Ga6Te2Se3S [Cm], two-dimensional (2D) nanosheet, 2 layers by HSE06+D3(BJ) → theoretical band gap 2.22 eV
Sc2FePt, (110) film, about 11 Å thick, with Co for the outermost Fe by hybrid DFT (HSE06) → theoretical band gap 0.00 eV
Cs2SrSn2S4 [C2/m] by HISS+SOC → theoretical band gap 1.55 eV
TiVSn(001) surface [I4/mmm], 21.4 Å film by HSE12s → theoretical band gap 0.00 eV
AgSn4Se5 [I4/m] by DFT (LDA) → theoretical band gap 0.00 eV
Sc2Bi2Sb2Te9 [Cm] by HSE03 → theoretical band gap 0.87 eV
Rh5Pt4(001) surface [I4/mmm], 5.8 Å film by DFT (r2SCAN) → theoretical band gap 0.00 eV
Ga3PAsSb [Cmc21] by hybrid DFT (HSE06) → theoretical band gap 1.03 eV
Pt2PdGe4(11-20) surface [R-3m], 4.0 Å film by hybrid DFT (HSE06) → theoretical band gap 0.00 eV
BaZnAl3, (100) film, about 13 Å thick, with Ga for the outermost Zn by hybrid DFT (HSE06) → theoretical band gap 0.00 eV
Cr3CN(110) surface [Cmcm], 7.9 Å film by hybrid DFT (HSE06) → theoretical band gap 0.00 eV
AuAg4Sn, (010)-oriented slab, about 9 Å thick (on the ordered crystal's own axes), with In for the outermost Sn by hybrid DFT (HSE06) → theoretical band gap 0.00 eV